Simulation summary

Formula & Space group & System & Method & Remark & ⁶⁹Ga nuclear quadrupole coupling eQV_zz/h [MHz] & EFG asymmetry parameter η & Integrated spin magnetization in the atom's Voronoi volume [electrons] & Integrated s spin density inside the atomic PAW sphere [electrons] & PAW-sphere p spin population of the atom [electrons] & d-orbital spin population in the atom's PAW sphere [electrons] \\
\hline
wurtzite GaN & P63mc & F on N's site next to a vacancy of Ga, charge +2, spin 3/2, about Cs symmetry, nucleus: Ga with 4 N at 1.93 to 1.94 Å, 1.93 Å from the atom with the most spin, mean of 2 alike, the higher in isotropic coupling's size of 2 such & HSE06 & a state with opposed spins is lower; the ground state is unsure & 8.47 & 0.77 & -0.004 & -0.006 & -0.011 & 0.010 \\